First-principles data

When Sb5Se in Imm2, orthorhombic is calculated with r2SCAN+rVV10, the surface energy of the most stable facet and termination is 0.35 J m⁻² and the electron work function for the energetically most favorable surface orientation and termination is 4.45 eV.